Calculated properties

* orthorhombic ditantalum pentoxide [Cmmm]: HSEsol computed bandgap energy 3.48 eV; vs lab value: Ta2O5 (phase not stated): band gap = 4.0 eV (n-type)
* NbTa3Al4 [Pmmm]: PBE theoretical density 9.187 g/cm³, average nearest-neighbor distance ⟨d_NN⟩ 2.827 Å, lattice parameter a 3.779 Å, b lattice parameter 4.207 Å, unit-cell edge length c 8.456 Å, average of the 4 shortest interatomic distances from the Al site 2.827 Å
* hexagonal GeMoCS [P-6m2]: PW91 density of states within about 0.2 eV of the Fermi energy 0.545 states/eV per atom
* monoclinic Mg5ZnO6 [C2/m], (010) biaxial strain, ε = +1.5%: PBE longest O–neighbour distance in the first coordination sphere 2.193 Å, relative change in the (010) interplanar spacing -0.673 %
* tetragonal Ba2SnGeF8 [P4mm]: r2SCAN+SOC (remark: doubtful: it includes the strain energy of another functional's geometry) heat of formation -3.27 eV/atom
* Hf3Zr2S5Te5 [P3m1]: r2SCAN (remark: doubtful) density of states within about 0.4 eV of the Fermi energy 0.167 states/eV per atom
* AgSnN [P63mc]: LDA computed bandgap energy 0.00 eV
* cubic Ca3VO4 [Pm-3m]: revPBE V/N 13.4 Å³/atom
* trigonal YScAlN3 [P3m1], +2.4% uniaxial strain parallel to [1-100]: HSE06 computed bandgap energy 1.29 eV
* orthorhombic ordered Ga0.25Al0.75N [Pmm2]: PBE lattice parameter a 3.139 Å, b lattice parameter 6.278 Å, unit-cell edge length c 4.434 Å, theoretical density 3.928 g/cm³, average nearest-neighbor distance ⟨d_NN⟩ 1.910 Å
* indium monoantimonide, (001) biaxial strain, ε = +3%: PBE E(ε) − E(0) 10.20 meV/atom, average in-plane stress (tensile positive) 1.477 GPa
* tetragonal WCu [P4/nmm]: MS2 V/N 13.7 Å³/atom
* monoclinic hafnium(IV) oxide [P21/c]: revPBE (remark: doubtful: it includes the strain energy of another functional's geometry) heat of formation -3.32 eV/atom; vs lab value: formation enthalpy = -3.9547 eV/atom (monoclinic, 298 K)
* rhombohedral Al2CS [R3m]: PBE electron effective mass m* 0.33 m_0
* monoclinic InGaPAs [Cm], (001) biaxial strain, ε = -1.5%: PET-OMat-S (machine-learned potential) E(ε) − E(0) 3.736 meV/atom, average in-plane stress (tensile positive) -1.615 GPa
* tetragonal LiBiTi2O6 [P4/mmm]: LDA computed bandgap energy 1.89 eV